Calculated properties

β-silicon nitride, Fe interstitial, charge +1, spin 3/2, about S6 symmetry, nucleus: Si with 4 N at 1.72 to 1.76 Å, 3.47 Å from the atom with the most spin, mean of 6 alike | PBEsol on HSE06 geometries | net spin on the atom (in its Voronoi cell) 0.001 electrons
diamond cubic silicon (space group Fd-3m), substitutional Te, charge +1, spin 1/2, about Td symmetry, nucleus: Si with 4 Si at 2.36 Å, 5.91 Å from the atom with the most spin, mean of 12 alike | r2SCAN on HSE06 geometries (remark: probably depends on the cell's size; sensitive to the k-mesh) | net spin on the atom (in its Voronoi cell) 0.003 electrons
4H-SiC (space group P63mc), N on C's site next to interstitial O, 4H polytype, charge 0, spin 1/2, on the quasi-cubic site of C, about Cs symmetry, nucleus: C with 4 Si at 1.88 to 1.90 Å, 3.57 Å from the atom with the most spin | r2SCAN on HSE06 geometries (remark: this charge is never the stable one) | net spin on the atom (in its Voronoi cell) 0.004 electrons
HfSiO4 (space group I41/amd), N on O's site, charge +2, spin 1/2, about C1 symmetry, nucleus: Hf with 8 O at 2.03 to 2.49 Å, 3.4 Å from the atom with the most spin | DD-PBE0 on HSE06 geometries (remark: a lower, rearranged state exists) | net spin on the atom (in its Voronoi cell) 0.004 electrons
monoclinic hafnia, Sc-for-Hf substitution, charge 0, spin 1/2, about C1 symmetry, nucleus: Hf with 7 O at 2.04 to 2.23 Å, 2.23 Å from the atom with the most spin | r2SCAN on HSE06 geometries (remark: a lower, rearranged state exists) | net spin on the atom (in its Voronoi cell) -0.012 electrons
quartz (silica) (space group P3221), defect pair of an As-for-Si substitution and a Si-site vacancy, charge 0, spin 1/2, about C1 symmetry, nucleus: Si with 4 O at 1.60 to 1.62 Å, 3.6 Å from the atom with the most spin | PBEsol on HSE06 geometries | net spin on the atom (in its Voronoi cell) 0.000 electrons